Formula	System	Method	Remark	Result
gaseous SiMe2(NEtMe)	name: (ethylmethylamido)dimethylsilicon	ωB97M-V//ωB97X-D3(BJ)	not checked against measurements	vertical ionisation energy (VIE) 6.28 eV; adiabatic ionization energy (AIE) 5.25 eV; EA_v 0.21 eV; AEA 0.93 eV; anion VDE 1.66 eV
aqueous conversion of [Pb(C3H4N2)(H2O)4]²⁺ (roughly square pyramidal, singlet, ligand bound by 1 ring N, protonated at ring N) to [Pb(C3H4N2)(H2O)2]²⁺ (trigonal pyramidal, singlet, ligand bound by 1 ring N, protonated at ring N)	balanced by liquid water; ligand, in any protonation state: pyrazole	ωB97M-V/SMD//B3LYP-D4 with no outer waters	not checked against measurements	ΔG°(25 °C) -2.4 kJ/mol